Simulation summary

compound; system; theory; remark; result
single Pd atom adsorbed on Si(111) with a monolayer of H (one atop each top-layer Si atom); -; r2SCAN+rVV10; it lies within the top layers, so is no ordinary adatom; "adatom–Si bond length (shortest) at the most stable site 2.38 Å; adatom height at the lowest-energy site, relative to the outermost atom of the clean surface -1.32 Å; size of the adatom's Hirshfeld spin moment at its lowest-energy binding site 0.00 μB"
Al vacancy in the terminating Al layer of C2/m CuAl(110); ideal cut, lowest-energy termination, cell with β = 125°; RPBE + transition-state theory with r2SCAN vibrations; "the same calculation in r2SCAN missed its lab check on pure metals' adatoms; a lower form of the defect may exist; this ideal face wouldn't be stable in equilibrium; the path runs obliquely to this direction"; "log10 D_defect (cm²/s) at 300 °C, ∥ [1-10] -7.5; log10 of the surface mass-transport diffusivity δD (cm³/s) at 100 °C along [1-10], stoichiometric crystal -21.6; log10 of the surface mass-transport diffusivity δD (cm³/s) at 300 °C along [1-10], stoichiometric crystal -17.3; log10 of the surface mass-transport diffusivity δD (cm³/s) at 400 °C along [1-10], stoichiometric crystal -16.2"
originally bare rutile-type TiO2(110) slab with 1.7 O nm⁻² removed and 2 Br added in place of each; reaction O(surface) + Br2(g) → 2 Br(surface) + 1/2 O2(g), 1.15 nm² cell; HSE06//r2SCAN+rVV10; "not checked against measurements; a rebuilt layer, which a real surface needn't reach; sensitive to the slab's thickness"; coverage-averaged reaction energy, 0 → this coverage 0.66 eV
reaction between adsorbed Al(CH3CH(CH2)CH3)3F and adsorbed IrF5 that produces adsorbed Al(CH3CH(CH2)CH3)2F and adsorbed Ir(CH3CH(CH2)CH3)F5 on IrAl(110) terminated by aluminum and iridium; -; harmonic transition-state theory on optB88-vdW//rev-vdW-DF2; "the same calculation in rev-vdW-DF2 missed its lab check on barriers; a bond is so stretched that an adsorbate may be little more than its pieces; the path may rise further; the barrier may be far too high, as the path may not begin at the reactant's lowest pose; the path may not begin at the reactant's pose; only an estimate, as no saddle converged"; "log10 of the forward rate constant in site⁻¹ s⁻¹ at 200 °C and unit coverages -19.7; log10 of the forward rate constant in site⁻¹ s⁻¹ at 300 °C and unit coverages -13.9; log10 of the forward rate constant in site⁻¹ s⁻¹ at 400 °C and unit coverages -9.8; log10 of the reverse reaction rate per site in s⁻¹ at unit coverages and 300 °C -18.9"